DFT results

Compound & Space group & System & Theory & Remark & Result \\
\hline
CoRh5La8 & No. 82 & Mn incorporated on the Rh sublattice (Mn(Rh)) (site 1 of 2), substituted fraction x = 1/10 & HSE06 & - & spin polarisation near the Fermi level -10.70 %; net spin magnetisation per cell 6.204 μB; highest spin magnetic moment among all atomic sites 4.555 μB \\
Co2IrHf2(100) slab & No. 127 & 9.9 Å slab & HSE06 & - & spin polarisation near the Fermi level 31.19 %; highest spin magnetic moment among all atomic sites 2.141 μB \\
Al4CoIr5 & - & thin film exposing the (110) face, t ≈ 8 Å, outermost Co atoms replaced with Cu & HSE06 & doubtful: the cells may be in different spin or electronic states, so their differences needn't come from the stated change & spin polarisation near the Fermi level 23.11 % \\
MoNbSeTe3 & No. 156 & - & r²SCAN+rVV10 & - & spin polarisation near the Fermi level -20.41 %; highest spin magnetic moment among all atomic sites 0.576 μB \\
Co2MnSi & No. 123 & neutral vacant Si site (Va(Si)), 32-atom host supercell & r²SCAN+rVV10 & doubtful: the average over energy may be far from the value at the Fermi level itself, and can even change the other way & spin polarisation near the Fermi level 47.81 % \\
AlCoIrTi & No. 216 & Pt incorporated on the Ir sublattice (Pt(Ir)), substituted fraction x = 1/8 & PBEsol & doubtful: the average over energy may be far from the value at the Fermi level itself, and can even change the other way & spin polarisation near the Fermi level 28.18 % \\
C15 Rh2La & - & Fe incorporated on the Rh sublattice (Fe(Rh)), substituted fraction x = 1/16 & PBEsol & - & spin polarisation near the Fermi level -14.49 %; net spin magnetisation per cell 2.588 μB; highest spin magnetic moment among all atomic sites 2.538 μB \\
CuErSi & No. 194 & Lu incorporated on the Er sublattice (Lu(Er)), substituted fraction x = 1/8 & PBEsol & - & spin polarisation near the Fermi level -75.82 %; net spin magnetisation per cell 19.18 μB; highest spin magnetic moment among all atomic sites 2.639 μB \\